In2 La2 Zn15 [R-3m] | r²SCAN | 5s orbital population per In atom (occupied states) 1.4 | normalized first moment of the occupied In 5s projected density of states about EF -6.50 eV | 5p orbital population per In atom (occupied states) 3.2 | normalized first moment of the occupied In 5p projected density of states about EF -3.92 eV